First-principles data

Within transition-state theory on r2SCAN+rVV10, the reaction Ru(EtCp)2 → C14H17Ru* + H* (by C-H scission; Ru(EtCp)2 = bis(ethylcyclopentadienyl)ruthenium) at a full inhibitor layer of 1,2-ethanedithiol (bound by ethanedithiol → C2H5S2* + ½ H2; 6.1 per nm²) on bare Cu(111) (1.48 nm² cell, gas at 10 Pa) (remark: not checked against measurements; a surface atom is drawn up, over an unknown barrier; from a constrained structure, not a true saddle; the final products' energy is unknown; with estimated vibrations) is found to have a log₁₀ of the net reaction rate per surface site (s⁻¹) at 150 °C, side reactions ignored of -25.9, a log₁₀ of the net reaction rate per surface site (s⁻¹) at 250 °C, side reactions ignored of -21.0 and a log₁₀ of the net reaction rate per surface site (s⁻¹) at 350 °C, side reactions ignored of -17.7. The reaction Ru(dmbd)(CO)2* + H2 → RuH(CO)2(dmbd·H)* on amorphous MoO3 with 4.1 OH per nm² (a model of molybdenum's native oxide), carrying the product of Ru(dmbd)(CO)3 → Ru(dmbd)(CO)2* + CO (at a gas pressure of 10 Pa, in a 1.46 nm² simulation cell) was studied in transition-state theory on rev-vdW-DF2//r2SCAN+rVV10 (remark: not checked against measurements; from a constrained structure, not a true saddle; its electronic state is in doubt; one patch of a glass that a learned potential made; the precursor's own reaction is doubtful; the product can fall back, so it assumes a further step that takes 1 s; with estimated vibrations), where its log₁₀ of the net reaction rate per surface site (s⁻¹) at 150 °C, side reactions ignored equals -8.7, its log₁₀ of the net reaction rate per surface site (s⁻¹) at 250 °C, side reactions ignored equals -9.1, its log₁₀ of the net reaction rate per surface site (s⁻¹) at 350 °C, side reactions ignored equals -9.4 and its log₁₀ of the net reaction rate per surface site (s⁻¹) at 450 °C, side reactions ignored equals -9.5. Within transition-state theory on r2SCAN+rVV10, the reaction [C6H13F3NSi]* + Hf(NMe2)4 → NMe2* + [C6H13F3NSi]Hf(NMe2)3* (Hf(NMe2)4 = tetrakis(dimethylamido)hafnium) at a full inhibitor layer of (dimethylamino)dimethyl(3,3,3-trifluoropropyl)silane (bound by SiMe2(C2H4CF3)(NMe2) → SiC6H13NF3* + CH3*; 1.3 per nm²) on clean (110) surface of tungsten (at a gas pressure of 10 Pa, in a 1.48 nm² simulation cell) (remark: not checked against measurements; an unconfirmed saddle; other bonds change too; the reference layer relaxed to a lower form; with estimated vibrations) is found to have a log₁₀ of the net reaction rate per surface site (s⁻¹) at 150 °C, side reactions ignored of -23.4, a log₁₀ of the net reaction rate per surface site (s⁻¹) at 250 °C, side reactions ignored of -20.3 and a log₁₀ of the net reaction rate per surface site (s⁻¹) at 350 °C, side reactions ignored of -18.1. The reaction Ru(cymene)(chd·H)* + H2 → Ru(chd·H)(H2)* + cymene (with the co-reactant's H-H bond parted) on amorphous Si3N4 with 4.3 NH2 and 4.3 NH per nm², carrying the product of N-H* + Ru(cymene)(chd) → N-Ru(cymene)(chd·H)* (1.16 nm² cell, gas at 10 Pa) was studied in transition-state theory on rev-vdW-DF2//r2SCAN+rVV10 (remark: not checked against measurements; a lower path may exist; crowded by its periodic images; its edge-sharing tetrahedra may be unusually reactive; one patch of a glass that a learned potential made; the reference surface relaxed to a lower form; the saddle covers only part of the step; the slab has a lower form; the surface rearranged as it relaxed; with estimated vibrations), where its log₁₀ of the net reaction rate per surface site (s⁻¹) at 150 °C, side reactions ignored equals -6.6, its log₁₀ of the net reaction rate per surface site (s⁻¹) at 250 °C, side reactions ignored equals -4.8, its log₁₀ of the net reaction rate per surface site (s⁻¹) at 350 °C, side reactions ignored equals -3.6 and its log₁₀ of the net reaction rate per surface site (s⁻¹) at 450 °C, side reactions ignored equals -2.7. The reaction F* + HfCl4 → Cl* + HfFCl3 on amorphous Al2O3 with 7.2 F per nm² (1.11 nm² cell, gas at 10 Pa) was studied in transition-state theory on ωB97M-V//r2SCAN+rVV10 (remark: r2SCAN+rVV10 missed its lab check on sticking probabilities; a higher saddle may lie on the way; a lower path may exist; includes a rearrangement of the surface; one patch of a glass that a learned potential made; other bonds change too; the product can fall back, so it assumes a further step that takes 1 s; the saddle may be that of another motion; the slab has a lower form), where its log₁₀ of the net reaction rate per surface site (s⁻¹) at 150 °C, side reactions ignored equals 0.4, its log₁₀ of the net reaction rate per surface site (s⁻¹) at 250 °C, side reactions ignored equals 3.0 and its log₁₀ of the net reaction rate per surface site (s⁻¹) at 450 °C, side reactions ignored equals 3.8. Within transition-state theory on r2SCAN+rVV10, the reaction Hf(NMe2)4 → C8H23HfN4* + H* (by C-H scission, on the surface's metal atoms; Hf(NMe2)4 = tetrakis(dimethylamido)hafnium) at a full inhibitor layer of butanethiol (bound by BuSH → C4H9S* + ½ H2; 5.0 per nm²) on Mo(110)-(2×1)-O (0.5 ML, threefold hollow sites) (at a gas pressure of 10 Pa, in a 1.82 nm² simulation cell) (remark: not checked against measurements; a higher saddle may lie on the way; a product has no bond to the surface, and might desorb; an unconfirmed saddle; its electronic state is in doubt; with estimated vibrations) is found to have a log₁₀ of the net reaction rate per surface site (s⁻¹) at 150 °C, side reactions ignored of -46.8, a log₁₀ of the net reaction rate per surface site (s⁻¹) at 250 °C, side reactions ignored of -39.3 and a log₁₀ of the net reaction rate per surface site (s⁻¹) at 350 °C, side reactions ignored of -34.1. The reaction [C6H5O3P]H* + MoO2Cl2 → [C6H5O3P]MoO2Cl* + HCl at a full inhibitor layer of phenylphosphonic acid (bound by PhPO3H2 + OH* → PC6H6O3* + H2O; 3.4 per nm²), less one molecule per cell, on amorphous SiO₂ with 4.1 OH per 100 Å² of surface (at a gas pressure of 10 Pa, in a 1.45 nm² simulation cell) was studied in transition-state theory on r2SCAN+rVV10 (remark: not checked against measurements; a chelated product may be lower; one patch of a glass that a learned potential made; the slab has a lower form; with estimated vibrations), where its log₁₀ of the net reaction rate per surface site (s⁻¹) at 250 °C, side reactions ignored equals 2.3, its log₁₀ of the net reaction rate per surface site (s⁻¹) at 400 °C, side reactions ignored equals 1.6 and its log₁₀ of the net reaction rate per surface site (s⁻¹) at 550 °C, side reactions ignored equals 1.2. Within transition-state theory on rev-vdW-DF2//r2SCAN+rVV10, the reaction NiCp2 → Ni(C5H5)* + C5H5* (NiCp2 = bis(cyclopentadienyl)nickel) at a full inhibitor layer of aniline (bound by aniline → C6H6N* + ½ H2; 4.5 per nm²), less one molecule per cell, on clean (100)-oriented TiN surface (at a gas pressure of 10 Pa, in a 1.78 nm² simulation cell) (remark: not checked against measurements; from a constrained structure, not a true saddle; the final products' energy is unknown; with estimated vibrations) is found to have a log₁₀ of the net reaction rate per surface site (s⁻¹) at 150 °C, side reactions ignored of -36.7, a log₁₀ of the net reaction rate per surface site (s⁻¹) at 250 °C, side reactions ignored of -29.7 and a log₁₀ of the net reaction rate per surface site (s⁻¹) at 350 °C, side reactions ignored of -24.8. The reaction Ru(EtCp)2 → C14H17Ru* + H* (by C-H scission, and then H2O leaves to the gas; Ru(EtCp)2 = bis(ethylcyclopentadienyl)ruthenium) at a full inhibitor layer of (dimethylamino)trimethylsilane (bound by SiMe3(NMe2) + H* → SiC3H9* + C2H7N; 2.8 per nm²) on wurtzite CoO(0001) with 5.7 bridging OH per nm² (a model of cobalt's native oxide) (1.40 nm² cell, gas at 10 Pa) was studied in transition-state theory on rev-vdW-DF2//r2SCAN+rVV10 (remark: not checked against measurements; from a constrained structure, not a true saddle; the highest top is that of the by-product's leaving; the true top may be higher; this method nearly closes the oxide's gap; with estimated vibrations), where its log₁₀ of the net reaction rate per surface site (s⁻¹) at 150 °C, side reactions ignored equals -28.6, its log₁₀ of the net reaction rate per surface site (s⁻¹) at 250 °C, side reactions ignored equals -23.4 and its log₁₀ of the net reaction rate per surface site (s⁻¹) at 350 °C, side reactions ignored equals -19.8. The reaction [C6H5FN]* + HfCl4 → Cl* + [C6H5FN]HfCl3 at a full inhibitor layer of FC6H4NH2 (bound by FC6H4NH2 + OH* → C6H5NF* + H2O; 3.3 per nm²), less one molecule per cell, on amorphous HfO₂ with 6.7 OH per 100 Å² of surface (at a gas pressure of 10 Pa, in a 1.19 nm² simulation cell) was studied in transition-state theory on ωB97M-V//r2SCAN+rVV10 (remark: not checked against measurements; from a constrained structure, not a true saddle; in the adsorbed product the ligand only bridges to the surface; one patch of a glass that a learned potential made; with estimated vibrations), where its log₁₀ of the net reaction rate per surface site (s⁻¹) at 150 °C, side reactions ignored equals -15.5, its log₁₀ of the net reaction rate per surface site (s⁻¹) at 250 °C, side reactions ignored equals -8.8 and its log₁₀ of the net reaction rate per surface site (s⁻¹) at 350 °C, side reactions ignored equals -4.2. Within transition-state theory on optB88-vdW//r2SCAN+rVV10, the reaction MoCl5 → MoCl4* + Cl* at a full inhibitor layer of butanethiol (bound by BuSH + OH* → C4H9S* + H2O; 3.8 per nm²), less one molecule per cell, on Ru(0001) surface covered by disordered RuO₂ with 3.8 OH/nm² (Ru native-oxide model) (at a gas pressure of 10 Pa, in a 1.57 nm² simulation cell) (remark: not checked against measurements; from a constrained structure, not a true saddle; its electronic state is in doubt; one patch of a glass that a learned potential made; the adsorbed precursor is ionized, so this holds only at about one per cell; the product can fall back, so it assumes a further step that takes 1 s; the reference layer relaxed to a lower form; the top may be a constrained point on the way into the layer; with estimated vibrations) is found to have a log₁₀ of the net reaction rate per surface site (s⁻¹) at 250 °C, side reactions ignored of -3.0, a log₁₀ of the net reaction rate per surface site (s⁻¹) at 400 °C, side reactions ignored of -5.6 and a log₁₀ of the net reaction rate per surface site (s⁻¹) at 550 °C, side reactions ignored of -7.2. The reaction Si-H* + HfCp(NMe2)3 → Si-Hf(C5H5)(NMe2)2* + HNMe2 (HfCp(NMe2)3 = (cyclopentadienyl)tris(dimethylamido)hafnium) on H/Si(110) (1 H on each first-layer Si) (at a gas pressure of 10 Pa, in a 1.25 nm² simulation cell) was studied in transition-state theory on r2SCAN+rVV10 (remark: this method missed its lab check on sticking probabilities; a higher saddle may lie on the way), where its log₁₀ of the net reaction rate per surface site (s⁻¹) at 150 °C, side reactions ignored equals -4.4, its log₁₀ of the net reaction rate per surface site (s⁻¹) at 250 °C, side reactions ignored equals -4.1, its log₁₀ of the net reaction rate per surface site (s⁻¹) at 350 °C, side reactions ignored equals -3.9 and its log₁₀ of the net reaction rate per surface site (s⁻¹) at 450 °C, side reactions ignored equals -3.7. Within transition-state theory on r2SCAN+rVV10, the reaction Ru(tmm)(CO)3 → Ru(tmm)(CO)2* + CO* (Ru(tmm)(CO)3 = tricarbonyl(trimethylenemethane)ruthenium) at a full inhibitor layer of FC6H4NH2 (bound by FC6H4NH2 → C6H5NF* + ½ H2; 2.5 per nm²), less one molecule per cell, on clean (0001) surface of ruthenium (at a gas pressure of 10 Pa, in a 1.57 nm² simulation cell) (remark: not checked against measurements; from a constrained structure, not a true saddle; the top may be a constrained point on the way into the layer; with estimated vibrations) is found to have a log₁₀ of the net reaction rate per surface site (s⁻¹) at 150 °C, side reactions ignored of 2.6, a log₁₀ of the net reaction rate per surface site (s⁻¹) at 250 °C, side reactions ignored of 1.9 and a log₁₀ of the net reaction rate per surface site (s⁻¹) at 350 °C, side reactions ignored of 1.5. The reaction RuCpEt(CO)2 → C9H9O2Ru* + H* (by C-H scission, on the surface's metal atoms; RuCpEt(CO)2 = dicarbonyl(cyclopentadienyl)(ethyl)ruthenium) on bare c-TaN(100) (distorted) (at a gas pressure of 10 Pa, in a 1.54 nm² simulation cell) was studied in transition-state theory on r2SCAN+rVV10 (remark: this method missed its lab check on sticking probabilities; a structure isn't fully relaxed; assumes that the H is carried off; the ideal slab's distortion is peculiar to this cell; with estimated vibrations), where its log₁₀ of the net reaction rate per surface site (s⁻¹) at 150 °C, side reactions ignored equals -2.9, its log₁₀ of the net reaction rate per surface site (s⁻¹) at 250 °C, side reactions ignored equals 0.2, its log₁₀ of the net reaction rate per surface site (s⁻¹) at 350 °C, side reactions ignored equals 2.3 and its log₁₀ of the net reaction rate per surface site (s⁻¹) at 450 °C, side reactions ignored equals 3.6. The reaction [C2H5O]* + MoCl5 → Cl* + [C2H5O]MoCl4 at a full inhibitor layer of ethanol (bound by EtOH + OH* → C2H5O* + H2O; 4.5 per nm²), less one molecule per cell, on hydroxylated (-111) surface of monoclinic ZrO₂, with 4.5 bridging OH groups per nm² (at a gas pressure of 10 Pa, in a 1.33 nm² simulation cell) was studied in transition-state theory on r2SCAN+rVV10 (remark: not checked against measurements; in the adsorbed product the ligand only bridges to the surface; no saddle was found; the products lie above the transition state; with estimated vibrations), where its log₁₀ of the net reaction rate per surface site (s⁻¹) at 250 °C, side reactions ignored equals 4.1, its log₁₀ of the net reaction rate per surface site (s⁻¹) at 400 °C, side reactions ignored equals 4.1 and its log₁₀ of the net reaction rate per surface site (s⁻¹) at 550 °C, side reactions ignored equals 4.0. The reaction [C6H5N]H* + CoCp(CO)2 → [C6H5N]Co(CO)2* + CpH (CoCp(CO)2 = dicarbonyl(cyclopentadienyl)cobalt) at a full inhibitor layer of aniline (bound by aniline → C6H6N* + ½ H2; 2.0 per nm²) on bare Co(0001) (1.47 nm² cell, gas at 10 Pa) was studied in transition-state theory on r2SCAN+rVV10 (remark: not checked against measurements; with estimated vibrations), where its log₁₀ of the net reaction rate per surface site (s⁻¹) at 150 °C, side reactions ignored equals -3.4, its log₁₀ of the net reaction rate per surface site (s⁻¹) at 250 °C, side reactions ignored equals -3.1 and its log₁₀ of the net reaction rate per surface site (s⁻¹) at 350 °C, side reactions ignored equals -2.8.